At the r2SCAN+rVV10 level, intermetallic La2YFeBi [P4/mmm] shows an electrons per atom (filled shells, Fe 3d) of 7.0, a band centre from the Fermi level (filled shells, Fe 3d) of -1.75 eV, an electrons per atom (filled shells, Bi 6s) of 1.7, a band centre from the Fermi level (filled shells, Bi 6s) of -10.98 eV, an electrons per atom (filled shells, Bi 6p) of 3.8 and a band centre from the Fermi level (filled shells, Bi 6p) of -2.61 eV.